Computed values

H/Si(100)-(2×1) with one H at each end of every dimer, reaction Si-H* + Zr(NEtMe)4 → Si-Zr(NEtMe)3* + HNEtMe (ligand exchange on a hydrogen-ended surface), slab area 1.18 nm² per cell; r2SCAN+rVV10; length of the newly formed Zr–Si bond in the product 2.84 angstrom